[r2SCAN] V_O filled by one H in amorphous In-Si-O, In:Si = 14:1, charge +1, with H bonded to Si at 1.55 Å, In at 2.04 Å, and 2.41 Å from the nearest O (remark: a learned potential made the glass; this method's wavenumbers just missed their lab check): maximum harmonic vibrational wavenumber of H = 1884 1/cm, net charge on H by Bader partitioning = -0.72 e
[PBEsol (partly with r²SCAN force constants) + T-matrix and Boltzmann transport] rutile stannic oxide, point defect C_{O}, charge -1, 1 unpaired electron, no free-carrier scattering, 1e20 defects/cm³, averaged over directions (remark: the same calculation in r2SCAN missed its lab check on dopants that give free carriers; the defect's scattering is probably a little low; leaves out scattering by the defect's spin or reorientation): phonon thermal conductivity kph at 300 K for a Casimir length of 20 nm = 10.1 W/m·K, phonon thermal conductivity kph at 300 K for a Casimir length of 100 nm = 18.5 W/m·K, phonon thermal conductivity kph at 300 K for a Casimir length of 1000 nm = 28.2 W/m·K
[binary-encounter-Bethe (BEB) theory on G0W0 levels//ωB97X-D3(BJ)] gaseous OsOCl2, name: dichlorooxoosmium (remark: not checked against measurements): total electron-impact ionization cross section at 10 eV = 0.134 Å², total electron-impact ionization cross section at 12 eV = 0.627 Å², total electron-impact ionization cross section at 15 eV = 2.10 Å², total electron-impact ionization cross section at 20 eV = 5.28 Å², total electron-impact ionization cross section at 30 eV = 9.51 Å², total electron-impact ionization cross section at 50 eV = 12.9 Å²
[harmonic transition-state theory on r²SCAN+rVV10//rev-vdW-DF2] the reaction MoO2Br2* → MoOBr2* + O* on Mo(321) precovered with 7.2 CH3 per nm², 1.11 nm² cell (remark: the same calculation in rev-vdW-DF2 missed its lab check on clean surfaces' barriers; the barrier may be too high, as the path starts above the reactants' lowest state; the layer rearranges into a higher form than its reference, and a lower one may exist; the search may have missed a lower arrangement of the layer; may be too fast, as any rise to the separated fragments isn't counted): log10(sr) at 300 °C, with sr the reactive sticking coefficient without blocking by the layer = 0.0